Compound & Case & Functional & Remark & Result \\
\hline
amorphous In-Zn mixed oxide with a molar In-to-Zn ratio of 1:1 & O atom (bonded to 3 In and 1 Zn; 2.97 Å from the defect) at an O vacancy with one H 4.2 Å away (charge +1; as H on metal; the missing O was bonded to 3 In and 1 Zn; the metals nearest to the vacant site are In at 2.0 Å, In at 2.3 Å, In at 2.5 Å, Zn at 2.6 Å and Zn at 2.6 Å) & HSE06 on r2SCAN geometries & such values missed their lab check; a learned potential made the glass & quadrupole coupling C_Q of ¹⁷O 1.61 MHz \\
a-InGaZnO (In:Ga:Zn = 3:2:1) & O atom (bonded to 2 In and 1 Ga; 2.68 Å from the defect) at an O vacancy holding one H (charge +1; as H on metal; the missing O was bonded to 1 In and 2 Ga; nearest metals Ga at 1.7 Å, Ga at 2.1 Å, In at 2.5 Å, Ga at 3.0 Å and Zn at 3.6 Å) & HSE06 on r2SCAN geometries & such values missed their lab check; a learned potential made the glass & quadrupole coupling C_Q of ¹⁷O 5.62 MHz \\
amorphous phase of InGaZnO$_4$ (3 K/ps quench) & O atom (bonded to 2 Ga and 1 Zn; 3.51 Å from the defect) at interstitial H (charge -1; as a hydroxyl; nearest metals Ga at 2.4 Å, Ga at 2.4 Å, Zn at 2.6 Å, Ga at 3.2 Å and Ga at 3.3 Å) & DFT-r2SCAN & such values missed their lab check; a learned potential made the glass; it may ionize in a larger cell; metals trap two of the electrons, and in HSE06 such forms are almost never as stable as charge +1 & quadrupole coupling C_Q of ¹⁷O 5.50 MHz; field-gradient asymmetry η 0.24 \\
amorphous In-Ga mixed oxide with a molar In-to-Ga ratio of 1:5 & O atom (bonded to 3 Ga; 2.65 Å from the defect) at an O vacancy (charge 0; the missing O was bonded to 1 In and 2 Ga; nearest metals Ga at 1.6 Å, Ga at 2.1 Å, In at 2.2 Å, Ga at 3.0 Å and Ga at 3.3 Å) & DFT-r2SCAN & such values missed their lab check; a learned potential made the glass & quadrupole coupling C_Q of ¹⁷O 5.81 MHz; field-gradient asymmetry η 0.25 \\
a-InGaZnO (In:Ga:Zn = 2:1:1) & O atom (bonded to 2 In and 1 Zn; 2.67 Å from the defect) at an O vacancy with one H 2.3 Å away (charge -1; as H on metal; the missing O was bonded to 1 In, 1 Ga and 1 Zn; the metals nearest to the vacant site are Ga at 1.6 Å, In at 1.8 Å, Zn at 2.6 Å, Zn at 2.9 Å and Ga at 3.4 Å) & HSE06 on r2SCAN geometries & such values missed their lab check; a learned potential made the glass; metals trap two of the electrons, and in HSE06 such forms are almost never as stable as charge +1 & quadrupole coupling C_Q of ¹⁷O 3.50 MHz \\
amorphous Ga2O3 & O atom (bonded to 3 Ga; 2.92 Å from the defect) at an O vacancy (charge 0; the missing O was bonded to 3 Ga; nearest metals Ga at 1.4 Å, Ga at 1.5 Å, Ga at 2.3 Å, Ga at 3.3 Å and Ga at 3.3 Å) & LAK on r2SCAN geometries & such values missed their lab check; a learned potential made the glass & quadrupole coupling C_Q of ¹⁷O 5.13 MHz \\
a-InGaZnO (In:Ga:Zn = 1:3:2) & O atom (bonded to 2 Ga and 1 Zn; 3.83 Å from the defect) at an O vacancy with one H 3.6 Å away (charge -1; as H on metal; the missing O was bonded to 1 Ga and 3 Zn; the metals nearest to the vacant site are Zn at 1.2 Å, Ga at 1.6 Å, Zn at 2.4 Å, Ga at 3.0 Å and Ga at 3.5 Å) & DFT-r2SCAN & such values missed their lab check; a learned potential made the glass; metals trap two of the electrons, and in HSE06 such forms are almost never as stable as charge +1 & quadrupole coupling C_Q of ¹⁷O 5.22 MHz; field-gradient asymmetry η 0.29 \\
a-InGaZnO (In:Ga:Zn = 1:4:1) & O atom (bonded to 1 In and 3 Ga; 2.83 Å from the defect) at interstitial H (charge -1; as H on metal; nearest metals Ga at 1.7 Å, Zn at 1.8 Å, Ga at 2.8 Å, Ga at 3.0 Å and Ga at 3.1 Å) & LAK on r2SCAN geometries & such values missed their lab check; a learned potential made the glass; usually not the lowest form at this charge & quadrupole coupling C_Q of ¹⁷O 2.21 MHz \\
In$_2$O$_3$ in the amorphous phase & O atom (bonded to 3 In; 3.26 Å from the defect) at interstitial H (charge -1; as H on metal; nearest metals In at 1.8 Å, In at 2.0 Å, In at 2.9 Å, In at 3.1 Å and In at 3.1 Å) & HSE06 on r2SCAN geometries & such values missed their lab check; a learned potential made the glass; usually not the lowest form at this charge; includes a lasting rearrangement of the glass & quadrupole coupling C_Q of ¹⁷O 4.02 MHz \\
amorphous Ga-Zn mixed oxide with a molar Ga-to-Zn ratio of 1:1 & O atom (bonded to 1 Ga and 3 Zn; 2.56 Å from the defect) at interstitial H (charge -1; as H on metal; nearest metals Zn at 1.7 Å, Zn at 1.8 Å, Zn at 2.3 Å, Zn at 2.4 Å and Zn at 2.7 Å) & DFT-r2SCAN & such values missed their lab check; a learned potential made the glass; usually not the lowest form at this charge; includes a lasting rearrangement of the glass & quadrupole coupling C_Q of ¹⁷O 3.38 MHz; field-gradient asymmetry η 0.47 \\
amorphous Ga-Zn mixed oxide with a molar Ga-to-Zn ratio of 5:1 & O atom (bonded to 3 Ga; 3.85 Å from the defect) at an O vacancy with one H 3.9 Å away (charge +1; as H on metal; the missing O was bonded to 3 Ga; the metals nearest to the vacant site are Ga at 1.8 Å, Ga at 2.1 Å, Ga at 2.4 Å, Ga at 2.9 Å and Ga at 3.2 Å) & HSE06 on r2SCAN geometries & such values missed their lab check; a learned potential made the glass & quadrupole coupling C_Q of ¹⁷O 5.45 MHz \\
amorphous In-Ga-Zn oxide (In:Ga:Zn = 5:1:3) & O atom (bonded to 3 In; 2.79 Å from the defect) at two interstitial H from a split H2 (charge 0; as one H on metal and a hydroxyl; the metals nearest to either H are Zn at 1.7 Å, Zn at 2.0 Å, In at 2.5 Å, In at 2.6 Å and In at 2.6 Å) & HSE06 on r2SCAN geometries & such values missed their lab check; a learned potential made the glass & quadrupole coupling C_Q of ¹⁷O 5.42 MHz \\
amorphous In-Ga mixed oxide with a molar In-to-Ga ratio of 2:1 & O atom (bonded to 3 In and 1 Ga; 3.35 Å from the defect) at an O vacancy (charge +2; the missing O was bonded to 4 In; nearest metals In at 2.1 Å, In at 2.2 Å, In at 2.4 Å, In at 2.7 Å and In at 3.2 Å) & LAK on r2SCAN geometries & such values missed their lab check; a learned potential made the glass & quadrupole coupling C_Q of ¹⁷O 1.62 MHz \\
a-InGaZnO (In:Ga:Zn = 2:3:1) & O atom (bonded to 2 Ga and 2 Zn; 3.15 Å from the defect) at interstitial H (charge -1; as a hydroxyl; nearest metals In at 2.6 Å, Ga at 2.6 Å, In at 2.7 Å, Ga at 2.8 Å and In at 2.8 Å) & DFT-r2SCAN & such values missed their lab check; a learned potential made the glass; metals trap two of the electrons, and in HSE06 such forms are almost never as stable as charge +1; includes a lasting rearrangement of the glass & quadrupole coupling C_Q of ¹⁷O 3.35 MHz; field-gradient asymmetry η 0.55 \\
amorphous In-Ga mixed oxide with a molar In-to-Ga ratio of 3:1 & O atom (bonded to 2 In and 1 Ga; 3.56 Å from the defect) at interstitial H (charge -1; as H on metal; nearest metals Ga at 1.6 Å, In at 2.4 Å, In at 3.1 Å, In at 3.3 Å and Ga at 3.6 Å) & HSE06 on r2SCAN geometries & such values missed their lab check; a learned potential made the glass; usually not the lowest form at this charge; includes a lasting rearrangement of the glass & quadrupole coupling C_Q of ¹⁷O 5.70 MHz \\
amorphous Ga-Zn mixed oxide with a molar Ga-to-Zn ratio of 2:1 & O atom (bonded to 2 Ga and 1 Zn at 1.83 to 1.97 Å), defect-free, quenched sample 5 & LAK on r2SCAN geometries & such values missed their lab check; a learned potential made the glass & quadrupole coupling C_Q of ¹⁷O 4.75 MHz \\
amorphous Ga-Zn mixed oxide with a molar Ga-to-Zn ratio of 1:2 & O atom (neighbours Zn at 1.81 Å (which has 3 O), Ga at 1.86 Å (4 O), Zn at 1.99 Å (4 O); 2.44 Å from the defect) at an O vacancy (charge +2; the missing O was bonded to 1 Ga and 3 Zn; nearest metals Ga at 2.1 Å, Zn at 2.4 Å, Zn at 2.4 Å, Zn at 2.6 Å and Zn at 3.3 Å) & LAK on r2SCAN geometries & such values missed their lab check; a learned potential made the glass; includes a lasting rearrangement of the glass & quadrupole coupling C_Q of ¹⁷O 4.30 MHz; field-gradient asymmetry η 0.50 \\
amorphous In-Ga mixed oxide with a molar In-to-Ga ratio of 1:2 & O atom (bonded to 1 In and 2 Ga at 1.82 to 2.10 Å), defect-free, quenched sample 7 & LAK on r2SCAN geometries & such values missed their lab check; a learned potential made the glass & quadrupole coupling C_Q of ¹⁷O 6.72 MHz \\
amorphous In-Ga-Zn oxide (In:Ga:Zn = 2:1:2) & O atom (bonded to 3 In and 1 Zn at 1.97 to 2.23 Å), defect-free, quenched sample 6 & LAK on r2SCAN geometries & such values missed their lab check; a learned potential made the glass; the sign means little, as η is near 1 & quadrupole coupling C_Q of ¹⁷O -1.74 MHz \\
amorphous In-Zn oxide (In:Zn = 2:1) & O atom (bonded to 3 In; 3.00 Å from the defect) (the lower in coupling of 2 such) at an O vacancy (charge +2; the missing O was bonded to 3 In and 1 Zn; nearest metals Zn at 2.0 Å, In at 2.4 Å, In at 2.5 Å, In at 2.6 Å and In at 3.3 Å) & HSE06 on r2SCAN geometries & such values missed their lab check; a learned potential made the glass & quadrupole coupling C_Q of ¹⁷O -4.44 MHz \\
a-InGaZnO (In:Ga:Zn = 1:3:6) & O atom (bonded to 2 In and 2 Zn at 2.00 to 2.32 Å), defect-free, quenched sample 6 & LAK on r2SCAN geometries & such values missed their lab check; a learned potential made the glass & quadrupole coupling C_Q of ¹⁷O -2.68 MHz \\
amorphous In-Zn mixed oxide with a molar In-to-Zn ratio of 5:1 & O atom (bonded to 2 In and 2 Zn; 2.26 Å from the defect) at interstitial H (charge -1; as a hydroxyl; nearest metals Zn at 2.5 Å, Zn at 2.7 Å, In at 2.8 Å, In at 2.8 Å and In at 2.9 Å) & HSE06 on r2SCAN geometries & such values missed their lab check; a learned potential made the glass; it may ionize in a larger cell; metals trap two of the electrons, and in HSE06 such forms are almost never as stable as charge +1 & quadrupole coupling C_Q of ¹⁷O 4.34 MHz \\
amorphous In-Zn mixed oxide with a molar In-to-Zn ratio of 1:2 & O atom (bonded to 3 In and 1 Zn; to 3 In and 2 Zn without the defect; 3.20 Å from the defect) at an O vacancy (charge 0; the missing O was bonded to 3 In and 2 Zn; nearest metals Zn at 1.6 Å, In at 1.9 Å, In at 2.4 Å, Zn at 2.4 Å and In at 2.7 Å) & HSE06 on r2SCAN geometries & such values missed their lab check; a learned potential made the glass; includes a lasting rearrangement of the glass & quadrupole coupling C_Q of ¹⁷O 2.24 MHz \\
a-InGaZnO (In:Ga:Zn = 10:1:1) & O atom (bonded to 5 In at 2.17 to 2.56 Å), defect-free, quenched sample 5 & r2SCAN with semicore states & such values missed their lab check; a learned potential made the glass & quadrupole coupling C_Q of ¹⁷O 2.72 MHz \\
a-InGaZnO (In:Ga:Zn = 2:1:3) & O atom (bonded to 1 In, 1 Ga and 1 Zn; 2.69 Å from the defect) at an O vacancy (charge +2; the missing O was bonded to 3 In and 1 Zn; nearest metals In at 2.3 Å, In at 2.3 Å, In at 2.4 Å, Zn at 2.8 Å and Zn at 3.3 Å) & LAK on r2SCAN geometries & such values missed their lab check; a learned potential made the glass & quadrupole coupling C_Q of ¹⁷O 4.92 MHz \\
a-InGaZnO (In:Ga:Zn = 1:2:1) & O atom (bonded to 1 In and 2 Ga; 3.18 Å from the defect) at an O vacancy holding two H (charge 0; as two H on metals; the missing O was bonded to 1 In, 1 Ga and 1 Zn; nearest metals Zn at 1.8 Å, Ga at 2.1 Å, In at 2.6 Å, Ga at 3.1 Å and Ga at 3.2 Å) & HSE06 on r2SCAN geometries & such values missed their lab check; a learned potential made the glass & quadrupole coupling C_Q of ¹⁷O 5.39 MHz \\
amorphous Ga-Zn mixed oxide with a molar Ga-to-Zn ratio of 1:5 & O atom (bonded to 1 Ga and 2 Zn at 1.85 to 1.98 Å), defect-free, quenched sample 6 & r2SCAN with semicore states & such values missed their lab check; a learned potential made the glass & quadrupole coupling C_Q of ¹⁷O 4.14 MHz \\
amorphous In-Ga mixed oxide with a molar In-to-Ga ratio of 1:1 & O atom (bonded to 2 In and 1 Ga; 3.80 Å from the defect) at an O vacancy holding one H (charge +1; as H on metal; the missing O was bonded to 3 Ga; nearest metals Ga at 1.7 Å, Ga at 2.0 Å, Ga at 2.3 Å, Ga at 3.3 Å and In at 3.5 Å) & HSE06 on r2SCAN geometries & such values missed their lab check; a learned potential made the glass & quadrupole coupling C_Q of ¹⁷O 5.21 MHz \\
amorphous In-Zn mixed oxide with a molar In-to-Zn ratio of 1:5 & O atom (bonded to 1 In and 3 Zn; 3.68 Å from the defect) at an O vacancy (charge 0; the missing O was bonded to 4 Zn; nearest metals Zn at 1.7 Å, Zn at 1.8 Å, Zn at 1.9 Å, Zn at 2.1 Å and Zn at 3.2 Å) & HSE06 on r2SCAN geometries & such values missed their lab check; a learned potential made the glass; it may ionize in a larger cell & quadrupole coupling C_Q of ¹⁷O 3.29 MHz \\
a-InGaZnO (In:Ga:Zn = 1:1:2) & O atom (bonded to 2 Ga and 1 Zn; 3.32 Å from the defect) at an O vacancy (charge 0; the missing O was bonded to 2 Ga and 1 Zn; nearest metals Ga at 1.5 Å, Ga at 1.7 Å, Zn at 2.0 Å, Zn at 3.5 Å and Ga at 3.6 Å) & DFT-r2SCAN & such values missed their lab check; a learned potential made the glass & quadrupole coupling C_Q of ¹⁷O 5.38 MHz; field-gradient asymmetry η 0.55 \\